## α-cristobalite SiO$_2$(101) surface with 4.9 single silanol groups per nm², C atom (in a molecule with no bond to the surface; bonded to 2 H and 2 C; one of 2 alike) of intact adsorbed trimethyl(pyrrolidino)silane, adsorption density 0.61 nm⁻²
r2SCAN ΔSCF on r2SCAN+rVV10 geometries results
remark: not checked against measurements
core-level C 1s binding-energy shift (relative to C bonded to 2 H and 2 C in gaseous SiMe3(NC4H8)): -0.04 eV
initial-state part of the C 1s shift (relative to C bonded to 2 H and 2 C in gaseous SiMe3(NC4H8)): 0.53 eV
final-state (screening) part of the C 1s shift (relative to C bonded to 2 H and 2 C in gaseous SiMe3(NC4H8)): -0.57 eV